ZrHTeBr (space group R3m)
functional: r2SCAN+rVV10
magnitude of C_Q(Br): 43.6 MHz
highest nuclear quadrupole resonance frequency of bromine: 21.8 MHz

K₂Mg[B₆O₇(OH)₆]₂·4H₂O (space group P1̄)
functional: DFT-r2SCAN
compression modulus: 25 GPa

RuSrO₄ (space group I4₁/amd)
functional: DFT-r2SCAN
in-plane (ab) hole effective mass: 17 m_0
c-axis hole mass m_h,c: 3.2 m_0

LaIn3S6 (space group P21/m)
functional: DFT-r2SCAN
mean net atomic charge of La from Bader analysis: 1.91 e
mean net atomic charge of In from Bader analysis: 1.45 e
mean net atomic charge of S from Bader analysis: -1.04 e

VFeNi6 (space group P4/mmm)
functional: DFT-r2SCAN
average volume of vanadium atoms by Bader partitioning: 9.0 Å3
average volume of iron atoms by Bader partitioning: 10.2 Å3
average volume of nickel atoms by Bader partitioning: 11.3 Å3

CuAu5Bi (space group P4/mmm)
functional: DFT-r2SCAN
smallest gold–gold separation d_min: 2.81 Å
nearest-neighbour bond length d(Cu–Au): 2.81 Å
nearest-neighbour bond length d(Au–Bi): 3.04 Å

Pt₆MnTi₅ (space group Immm)
functional: DFT-r2SCAN
calculated energy band gap: 0.00 eV

Rb6O2BrCl (space group Cmmm)
functional: r2SCAN+rVV10
magnitude of C_Q(Br): 12.1 MHz
highest nuclear quadrupole resonance frequency of bromine: 6.38 MHz
Cl-site V_zz: 0.52 ×10²¹ V/m²
Cl quadrupolar asymmetry parameter η_Q: 0.23
magnitude of C_Q(Cl): 1.03 MHz
highest nuclear quadrupole resonance frequency of chlorine: 0.522 MHz

TaRhNiO₆ (space group P4₂nm)
functional: r2SCAN+U
mean net atomic charge of Ni from Bader analysis: 1.43 e
mean net atomic charge of Rh from Bader analysis: 1.86 e
mean net atomic charge of Ta from Bader analysis: 3.03 e
mean net atomic charge of O from Bader analysis: -1.05 e

CrGeSe₄ (space group C2/m)
functional: r2SCAN+rVV10
number of electrons in occupied 3d states per Cr atom: 4.8
barycentre of the filled part of the Cr 3d band referenced to the Fermi energy: -1.95 eV
number of electrons in occupied 4s states per Ge atom: 1.4
barycentre of the filled part of the Ge 4s band referenced to the Fermi energy: -8.85 eV
number of electrons in occupied 4p states per Ge atom: 2.3
number of electrons in occupied 4p states per Se atom: 4.3

Ga₃IrCa₂ (space group R3̄m)
functional: DFT-r2SCAN
ΔE_f: -0.59 eV atom⁻¹

CrZnO₃ (space group C2/c)
functional: r2SCAN+U shifted to the HSE06 gap
n(0): 2.41
electronic dielectric constant: 5.83
refractive index at 589 nm: 3.31
birefringence Δn at long wavelengths: 0.386
double refraction for 589 nm light: 1.319
direct optical absorption onset E_onset at 1 μm⁻¹: 1.79 eV

CaZr4(PO4)6 (space group R-3)
functional: DFT-r2SCAN
11 component of the elastic stiffness tensor in Voigt notation: 151 GPa
12 component of the elastic stiffness tensor in Voigt notation: 52.6 GPa
13 component of the elastic stiffness tensor in Voigt notation: 76.1 GPa
33 component of the elastic stiffness tensor in Voigt notation: 127 GPa
44 component of the elastic stiffness tensor in Voigt notation: 56.6 GPa
14 component of the elastic stiffness tensor in Voigt notation: -9.5 GPa

Hf5MnRu4 (space group P4/mmm)
functional: DFT-r2SCAN
calculated band-gap energy (incl. SOC): 0.00 eV

Ti₂Se₃ (space group P2₁/m)
functional: DFT-r2SCAN
ρλ along the worst axis: 348 ×10⁻¹⁶ Ω m²

K₃Nb₃O₁₂B₂ (space group P31m)
functional: DFT-r2SCAN
m_e* (DOS): 0.81 m_0
effective density of states in the conduction band at 300 K: 1.8e+19 per cm³
splitting between the lowest and second-lowest conduction bands: 0.32 eV
hole mass: 8.1 m_0
m_h* (DOS): 11 m_0
valence band effective density of states N_v at 300 K: 9.7e+20 per cm³